- amorphous phase of In-Ga-Zn-O with 3:2:1 cation stoichiometry, O atom (of a hydroxyl; neighbours Zn at 2.03 Å (which has 4 O), In at 2.23 Å (5 O), In at 2.24 Å (6 O); H at 0.969 Å; 0.97 Å from the defect) at interstitial H (charge +1; as a hydroxyl; nearest metals Zn at 2.3 Å, In at 2.4 Å, In at 2.6 Å, In at 2.7 Å and In at 3.5 Å): HSE06 ΔSCF on r2SCAN geometries (remark: a learned potential made the glass; without the cell's charged background, about 0.2 eV higher per unit of positive charge) core-level O 1s binding-energy shift (relative to its element's mean in the defect-free film) 1.59 eV
- reaction Ni(tmeda)Cl2* + SiI3* → Ni(tmeda)Cl* + SiClI3* on Ni/Si-terminated NiSi(010) (axes b < a < c), tmeda: tetramethylethylenediamine: rev-vdW-DF2 (remark: this method missed its lab check; an adsorbate has partly split; the surface itself rearranges; a reactant or product has no intact minimum; further bonds break past the saddle) activation barrier from the separately adsorbed reactants 0.66 eV
- 4H-SiC (P63mc), S on C's site next to Sc on Si's site, 4H polytype, charge +1, C3v symmetry, atom: the defect's S, with 3 Si and 1 Sc as neighbours: PBEsol at r2SCAN's lattice single-atom (Einstein) wavenumber (stiffest axis, with all other atoms held) 392 cm-1
- wurtzite gallium nitride, F_N-Mn_Ga, N↑ − N↓ equivalent to 4 μB at q = 0 and 5 μB at q = -1: HSE06 hybrid DFT (remark: one charge is never the lowest (negative U); may be a broken-symmetry spin state; it has rearranged away from the named sites; from an extrapolated curve; such barriers missed their lab check, and real ones can be far lower) Marcus capture barrier (electron capture at charge 0) 0.15 eV, Marcus capture barrier (hole capture at charge -1) 0.72 eV
- Hf(N(CH3)2)4(g) + OH(g) → Hf(CH3NCH2)(N(CH3)2)3(g) + H2O(g): PBE0-D3(BJ)//ωB97X-D3(BJ) (remark: the same calculation in ωB97M-V missed its lab check on transition metals' reaction enthalpies) reaction enthalpy at 298 K -118.8 kJ/mol
- amorphous phase of In-Ga-Zn-O with 4:2:3 cation stoichiometry, Ga atom (bonded to 4 O; 2.71 Å from the defect) at an O vacancy with one H 3.7 Å away (charge -1; as H on metal; the missing O was bonded to 1 In, 1 Ga and 2 Zn; the metals nearest to the vacant site are Zn at 1.6 Å, In at 2.0 Å, In at 2.2 Å, Zn at 2.3 Å and Ga at 3.0 Å): HSE06 on r2SCAN geometries (remark: such values missed their lab check; a learned potential made the glass; it may ionize in a larger cell; metals trap two of the electrons, and in HSE06 such forms are almost never as stable as charge +1) quadrupole coupling C_Q of ⁷¹Ga 21.0 MHz
- zinc-blende GaAs (F-43m), Zn on Ga's site next to a vacancy of Ga, net spin 2 μB at charge 0 and 1 μB at charge -1: HISS (remark: the same atoms are lower as another defect; it has rearranged away from the named sites; such values missed their lab check) vertical emission energy if radiative (electron capture at charge 0) 0.28 eV, vertical photoionization energy (electron release from charge -1) 1.59 eV, vertical emission energy if radiative (hole capture at charge -1) 0.12 eV, vertical photoionization energy (hole release from charge 0) 1.44 eV
- rhodium interstitial in amorphous MgSiO3, q = +3, midgap Fermi level, mean over the most stable site in each supercell: HSE06 on r2SCAN geometries (remark: not checked against measurements; a learned potential made the glass) solution energy (against a free Rh atom) -0.41 eV
- amorphous In-Ga oxide (In:Ga = 1:1), O atom (neighbours Ga at 1.80 Å (which has 4 O), In at 2.05 Å (5 O), In at 2.21 Å (6 O)), defect-free, quenched sample 8, 1 eV broadening, energy scale calibrated to ZnO's measured peak: LAK with a full core hole on r2SCAN geometries (remark: such values missed their lab check; a learned potential made the glass) onset of the O K-edge absorption (where the cross-section reaches 0.25 Mb) 532.00 eV, centroid of the O K-edge absorption (over 528 to 548 eV) 538.71 eV, peak energy of the O K-edge absorption (1st of 3 peaks) 533.9 eV, peak energy of the O K-edge absorption (2nd of 3 peaks) 537.8 eV, peak energy of the O K-edge absorption (3rd of 3 peaks) 540.1 eV
- hydroxylated α-Al2O3(0001) surface with 15.3 bridging OH groups per nm², band of the rock of CH3 bonded to N (the 3rd highest in wavenumber of 3 such; 2 modes per cell) at the reacting site before the step O-H* + O-SiMe2(NMe2)* → (O)2SiMe2* + HNMe2 (earlier: SiMe2(NMe2)2 binds at O-H and loses NMe2 as HNMe2), 1.4 nm² surface cell: rev-vdW-DF2 (remark: not checked against measurements) infrared intensity (per cell, field normal to the surface) 0.0 km/mol
- amorphous In-Ga oxide (In:Ga = 1:5), Ga atom (bonded to 5 O; 3.65 Å from the defect) at an O vacancy (charge 0; the missing O was bonded to 1 In and 2 Ga; nearest metals In at 1.4 Å, Ga at 1.5 Å, Ga at 2.5 Å, In at 3.4 Å and Ga at 3.6 Å): r2SCAN meta-GGA (remark: not checked against measurements; a learned potential made the glass; with the core hole its sign may differ) initial-state Ga 1s binding-energy shift (relative to its element's mean in the defect-free film) 0.51 eV, initial-state Ga 1s binding-energy shift (relative to the same atom without the defect) -0.04 eV
- α-cristobalite SiO2(101) with 4.9 single silanols per nm², gain peak (mostly the umbrella of CH3 bonded to N) in the infrared difference spectrum (after less before, reacting groups only, field normal to the surface, 20 cm-1 line width) of the step O-H* + Mo(NMe2)4 → O-Mo(NMe2)3* + HNMe2, 1.6 nm² cell: r2SCAN+rVV10 (remark: not checked against measurements; the product may have lower forms) infrared intensity gained (per cell, as that of one line of the same height) 1.4 km/mol
- silicon (Fd-3m), substitutional Cu on the Si site at the 30° Shockley partial dislocation, Burgers vector 1/6⟨112⟩, line along ⟨110⟩, glide plane (111), core structure: glide set, with its core atoms paired along the line, one defect per 15.4 Å of line: r2SCAN meta-GGA distance from Cu to its nearest atom (in the bulk, charge -1) 2.28 Å, Löwdin charge of Cu (in the bulk, charge -1) 0.78 e
- amorphous Ga-Zn oxide (Ga:Zn = 5:1), Zn atom (bonded to 4 O; 2.64 Å from the defect) at interstitial H (charge +1; as a hydroxyl; nearest metals Ga at 2.3 Å, Ga at 2.4 Å, Ga at 2.6 Å, Zn at 2.6 Å and Ga at 3.1 Å): HSE06 on r2SCAN geometries (remark: such values missed their lab check; a learned potential made the glass) quadrupole coupling C_Q of ⁶⁷Zn -27.9 MHz
- dissociation of adsorbed H2O into adsorbed OH and H on Cl-precovered Mo(110) (8.9 Cl atoms per nm²), supercell area of 1.12 nm²: RPBE//rev-vdW-DF2 (remark: the barrier may be too high, as the path starts above the reactants' lowest state; the layer rearranges into a higher form than its reference, and a lower one may exist; it binds differently on the clean surface) energy of the transition state less that on the clean surface, both relative to the gas 1.48 eV
- perovskite SrTiO3 with 1 Ca for Sr and 1 Zr for Ti in 8 formula units, one quasi-random cell, stress-free, space group P1: r2SCAN+rVV10 (remark: not checked against measurements) share of O in the valence band edge 0.98, share of Ti in the conduction band edge 0.92, share of O in the conduction band edge 0.05